silicon, niobium at a substitutional site, charge 0, spin 1/2, about D2d symmetry, nucleus: Si with 4 Si at 2.35 to 2.36 Å, 4.5 Å from the atom with the most spin, mean of 4 alike
functional: HSE06
spin density integrated over the atom's Voronoi cell: 0.003 electrons

baddeleyite-type hafnium oxide, lithium at an interstitial site, charge 0, spin 1/2, about C1 symmetry, nucleus: Hf with 7 O at 2.05 to 2.26 Å, 5.62 Å from the atom with the most spin
functional: DD-PBE0 on HSE06 geometries
remark: this charge is never the stable one
spin density integrated over the atom's Voronoi cell: 0.010 electrons

4H-silicon carbide, nitrogen at an interstitial site, 4H polytype, charge 0, spin 1/2, about Cs symmetry, nucleus: Si with 4 C at 1.85 to 1.89 Å, 4.4 Å from the atom with the most spin, mean of 2 alike
functional: HSE06
spin density integrated over the atom's Voronoi cell: 0.007 electrons
s-projected spin magnetization within the atom's PAW sphere: 0.002 electrons
p contribution to the site's PAW-sphere spin magnetisation: 0.004 electrons

alpha-quartz silica (No. 154), carbon–nitrogen complex (C<sub>Si</sub>–N<sub>O</sub>), charge 0, spin 1/2, about C1 symmetry, nucleus: Si with 3 O at 1.61 to 1.62 Å and 1 N at 1.74 Å, 1.74 Å from the atom with the most spin
functional: r2SCAN on HSE06 geometries
spin density integrated over the atom's Voronoi cell: 0.006 electrons

beta-silicon nitride, boron–carbon complex (B<sub>Si</sub>–C<sub>N</sub>), charge +1, spin 1/2, on the N site with 3 Si at a mean 1.73 Å, about C1 symmetry, nucleus: Si with 3 N at 1.71 to 1.73 Å and 1 C at 1.88 Å, 1.88 Å from the atom with the most spin
functional: PBEsol on HSE06 geometries
spin density integrated over the atom's Voronoi cell: 0.007 electrons